DFT results

With HSE06 on r²SCAN geometries, we obtain for an In atom (bonded to 4 O and 1 H; to 5 O without the defect; 1.95 Å from the defect) at an O vacancy holding one H (charge +1; as H on metal; the missing O was bonded to 2 In and 1 Ga; nearest metals Ga at 2.0 Å, In at 2.1 Å, In at 2.2 Å, In at 3.4 Å and In at 3.6 Å) in amorphous ternary oxide containing indium and gallium in a mole ratio of 2 to 1 (remark: such values missed their lab check, which had only other elements; a learned potential made the glass; includes a lasting rearrangement of the glass) a quadrupole coupling constant C_Q of ¹¹⁵In of -144 MHz.